First-principles data

Sc2ZrIr (space group Cmcm); r2SCAN; real part ε1 of the complex permittivity for 633 nm light: -0.48; optical dielectric constant (imaginary part, 633 nm): 20
YCoP (yttrium cobalt phosphide) (space group P63/mmc, no. 194); r2SCAN; real part ε1 of the complex permittivity for 633 nm light: -4.9; optical dielectric constant (imaginary part, 633 nm): 11